FeAsO4 (C2221) by r2SCAN+U => density 3.35 g/cm³, energy above competing phases 39 meV/atom; vs measured: FeAsO4 (monoclinic, P21/c): density 4.32 g/cm³ (single crystal, specific gravity)
SrLa3Ga4Al2 (Pmmn) by r2SCAN meta-GGA => density 5.22 g/cm³, energy above competing phases 22 meV/atom, cohesive energy 3.85 eV/atom, states at Fermi level 0.56 per eV per atom
Rh2GeTe (P21/c) by GGA-PBEsol => density 9.93 g/cm³, states at Fermi level 0.43 per eV per atom
LaZn3P3 (P6_3/mmc, hexagonal) by r2SCAN+rVV10 => density 5.02 g/cm³, energy above competing phases 14 meV/atom, cohesive energy 3.59 eV/atom
Li2OsO5 (R32, rhombohedral) by r2SCAN+rVV10 => density 4.26 g/cm³, energy above competing phases 71 meV/atom, cohesive energy 4.71 eV/atom
CsMgH3 (R-3m) by r2SCAN meta-GGA => density 3.21 g/cm³, energy above competing phases -1 meV/atom, cohesive energy 2.22 eV/atom
LuHSe (P4/nmm) by r2SCAN+rVV10 => density 9.06 g/cm³, energy above competing phases 121 meV/atom, cohesive energy 4.68 eV/atom
rock-salt ThP by GGA-PBE => density 8.70 g/cm³, energy above competing phases -287 meV/atom, cohesive energy 6.46 eV/atom, states at Fermi level 0.64 per eV per atom; vs measured: density 8.813 g/cm³ (X-ray), cohesive energy 1270 kJ/mol (heats of formation)
KOs2B2 (I4/mmm) by r2SCAN meta-GGA => density 7.90 g/cm³, energy above competing phases 210 meV/atom, cohesive energy 5.89 eV/atom, states at Fermi level 0.47 per eV per atom
Sr2NiWO6 (I4/m) by r2SCAN+U => density 6.94 g/cm³, energy above competing phases -33 meV/atom; vs measured: Sr2NiWO6 (tetragonal double perovskite, I4/m): density 6.97 g/cm³ (powder, nanostructure, 292 K, X-ray density, nanocrystalline, 49 nm crystallites, XRD Rietveld refinement)
HfSn2S6 (P-31m, trigonal) by r2SCAN+rVV10 => density 4.84 g/cm³, energy above competing phases 68 meV/atom, cohesive energy 4.45 eV/atom
Rb2Sn2O3 (Pmn2_1, orthorhombic) by r2SCAN+rVV10 => density 4.48 g/cm³, energy above competing phases 35 meV/atom, cohesive energy 4.03 eV/atom
Tl2Ba2S3 (I2_13, cubic) by r2SCAN meta-GGA => density 5.90 g/cm³, cohesive energy 3.96 eV/atom
CsRhSn4 (I4/mcm, tetragonal) by GGA-PBE => density 5.97 g/cm³, cohesive energy 3.50 eV/atom, states at Fermi level 0.23 per eV per atom
Na4V2O7 (C2, monoclinic) by r2SCAN meta-GGA => density 2.59 g/cm³, energy above competing phases 45 meV/atom, cohesive energy 4.94 eV/atom
CoTiS2 (P-3m1, trigonal) by r2SCAN meta-GGA => density 4.49 g/cm³, energy above competing phases 144 meV/atom, cohesive energy 4.86 eV/atom, states at Fermi level 0.30 per eV per atom
CaNi4Al2 (P4_2/mnm, tetragonal) by r2SCAN meta-GGA => density 5.55 g/cm³, energy above competing phases 129 meV/atom, cohesive energy 4.30 eV/atom, states at Fermi level 0.53 per eV per atom
LiCN (Pnma, orthorhombic) by r2SCAN+rVV10 => density 1.17 g/cm³, energy above competing phases 324 meV/atom, cohesive energy 5.03 eV/atom; vs measured: density 1.025 g/cm³ (orthorhombic)
Ra5Sc4O11 (Cc, monoclinic) by r2SCAN meta-GGA => density 6.90 g/cm³, energy above competing phases 38 meV/atom, cohesive energy 5.96 eV/atom
Mg2Cu2GaAl (Cmcm) by r2SCAN meta-GGA => density 4.91 g/cm³, energy above competing phases 1 meV/atom, cohesive energy 3.16 eV/atom, states at Fermi level 0.20 per eV per atom
Ca3SnSe4 (I4_132, cubic) by r2SCAN meta-GGA => density 4.31 g/cm³, energy above competing phases 38 meV/atom, cohesive energy 4.27 eV/atom
Sr2MgNi2 (P4/mbm, tetragonal) by r2SCAN meta-GGA => density 4.28 g/cm³, energy above competing phases 206 meV/atom, cohesive energy 2.81 eV/atom, states at Fermi level 0.59 per eV per atom
Na2ZrF6 (P-1) by r2SCAN meta-GGA => density 3.48 g/cm³, energy above competing phases 9 meV/atom, cohesive energy 5.09 eV/atom
half-Heusler CaAuBi by GGA-PBE => density 8.75 g/cm³, energy above competing phases -102 meV/atom, cohesive energy 3.23 eV/atom, states at Fermi level 0.13 per eV per atom